First-principles data

Formula; Case; Method; Remark; Calculated energy gap between the highest occupied and lowest unoccupied bands of the doped cell on the k-point mesh [eV]
4H-SiC:Se (P63mc, [Se] = 3.0×10²¹ cm⁻³, 6.25% of Si sites); dopants: neutral and periodic, site: quasi-cubic, neighbors: 4 C, lattice: undoped r2SCAN, site symmetry: m, SOC: off; HSE06 on r2SCAN geometries; "not checked against measurements; another form is close in energy, and other methods may prefer it"; 0.521